First-principles data

Crystal	Case	Functional	Remark	Shortest adsorbate–surface N–W distance [Å]
1,2,4-triazole adsorbed on W(110), with half a layer of O in threefold hollows (2×1)	intact molecule, surface coverage 0.88 nm^-2	vdW-DF2	at best metastable, as a reacted form is lower in r2SCAN+rVV10	2.35